Simulation summary

Task: estimate the AM05 result for BaAg2SiSe2S2 (Fmm2) (remark: doubtful: the cell and its end members may not have kept one structure).
Answer: alloy formation enthalpy from the I-42m parent compounds BaAg2SiSe4 and BaAg2SiS4 6.856 meV per atom